DFT results

At the PBEsol level, Pt3TeSe3S2 (Cm) (-4.5% biaxial strain in the (010) plane) shows a largest Pt–ligand distance in the first coordination shell of 2.610 Å and an εzz (z normal to the (010) plane) of 2.477 %.
At the PBEsol level, PtCo4Ni3 (Pmm2) (-1% biaxial strain parallel to (010)) shows a largest Pt–ligand distance in the first coordination shell of 2.579 Å and an εzz (z normal to the (010) plane) of 1.183 %.
According to r2SCAN, PdPt5 (C2/m) (-1.5% axial strain in the [010] direction) has a largest Pt–ligand distance in the first coordination shell of 2.815 Å and an average lateral strain of 0.560 %.
At the r2SCAN level, B19 MoPt shows a largest Pt–ligand distance in the first coordination shell of 2.832 Å.
According to r2SCAN, Pt2B (Pnnm) (at 4 GPa) has a largest Pt–ligand distance in the first coordination shell of 2.162 Å and a relative change in volume ΔV/V0 of -1.572 %.
According to r2SCAN, TaPt6Pb (Amm2) (-0.5% biaxial strain parallel to (100)) has a largest Pt–ligand distance in the first coordination shell of 3.081 Å and an εzz (z normal to the (100) plane) of 0.587 %.
At the r2SCAN level, HT-TiPtGe (Pnma) shows a largest Pt–ligand distance in the first coordination shell of 3.089 Å.
At the PBEsol level, MnFePtNi (Pmmm) shows a largest Pt–ligand distance in the first coordination shell of 2.595 Å.